DFT results

Crystal & Case & Theory & Remark & Result \\
\hline
amorphous Ta$_{2}$O$_{5}$ surface bearing 4.7 OH groups per nm² & reaction [C4H12NSi]* + Ru(tmm)(CO)3 → [C4H12NSi]Ru(tmm)(CO)2* + CO (Ru(tmm)(CO)3 = tricarbonyl(trimethylenemethane)ruthenium) at a full inhibitor layer of bis(dimethylamino)dimethylsilane (bound by SiMe2(NMe2)2 + H* → SiC4H12N* + C2H7N; 3.1 per nm²), simulation cell cross-section 1.27 nm² & HSE06-D3(BJ)//r2SCAN+rVV10 & not checked against measurements; one patch of a glass that a learned potential made; the slab has a lower form & E(adsorbed products) − E(separated reactants) 0.94 eV; ΔE, separated reactants → separated products 1.14 eV \\
(2×1)-reconstructed Si$_{0.5}$Ge$_{0.5}$(100) with each dimer atom capped by a single H & surface Ge atom (bonded to H, 2 Si and Ge; level with the surface's top heavy atom; one of 2 alike) & r2SCAN+rVV10 & one random arrangement of the alloy & r(Ge-H) 1.54 Å; minimum Ge–Si bond length 2.40 Å; maximum Ge–Si bond length 2.46 Å; Ge–Ge bond length 2.44 Å \\